compound  space group  case  method  remark  result
La4GeTe3  Cmmm  (201) surface  r2SCAN  on (201), next to Ge and La, at a higher saddle than the lowest, with the bond at 1.24 Å  r2SCAN saddle-point energy for N<sub>2</sub> dissociation 0.691 eV
Ba<sub>3</sub>Ta<sub>2</sub>O<sub>8</sub> (barium tantalum oxide)  R-3m  -  r2SCAN  -  E<sub>form</sub> -3.23 eV/atom
Fe<sub>5</sub>Ni<sub>6</sub>Si (iron nickel silicide)  C2/m  -  r2SCAN  -  elongation ratio of the Wulff shape 1; degree of flatness of the equilibrium particle shape 1.04; average surface energy γ<sub>avg</sub> of the Wulff particle 2.197 J m-2; formation energy of a 5-nanometer particle 0.030 eV/atom; equilibrium morphology sphericity 0.93
La<sub>8</sub>Pt<sub>17</sub>Sb<sub>14</sub> (lanthanum platinum antimonide)  I4cm  (101) slab  r2SCAN  on the PtSb side of (101), S next to La, H to Pt  r²SCAN barrier height ΔE‡ for dissociating adsorbed H<sub>2</sub>S 0.00 eV; r2SCAN saddle-point energy for H<sub>2</sub>S dissociation -0.838 eV
PtS  P42/mmc  neutral Pt vacancy  r2SCAN  -  change in net magnetic moment per vacancy 0.00 Bohr magnetons
CuMg2GaSe4  Pmn21  -  r²SCAN+rVV10  -  shear modulus μ 21 GPa; modulus of elasticity 56 GPa
Ta<sub>3</sub>C (tantalum carbide)  R-3m  -  r2SCAN  -  shear modulus μ 52 GPa; modulus of elasticity 146 GPa
K2CuAsSe4  Fddd  neutral Cu vacancy, Cu-rich  r2SCAN  -  defect formation energy 0.33 eV
KBiP2S6  P21  (101) slab  r²SCAN+rVV10  -  IP 5.78 eV
LuNi<sub>2</sub>Ge<sub>2</sub> (lutetium nickel germanide)  I4/mmm  (105) slab, NM calculation  r2SCAN  -  work function φ 4.21 eV
Zr<sub>3</sub>SiO<sub>8</sub>  I-42m  point defect Cl<sub>i</sub>  r2SCAN  with one O atom pushed out of its site  relaxation volume of one Cl interstitial 19.9 Å^3
Ba<sub>8</sub>Sr<sub>7</sub>Bi<sub>8</sub>PtIn<sub>8</sub>O<sub>48</sub>  P1  -  B3LYP  -  calculated density 7.22 g/cm^3; E<sub>compound</sub> − E<sub>competing</sub> phases 43 meV/atom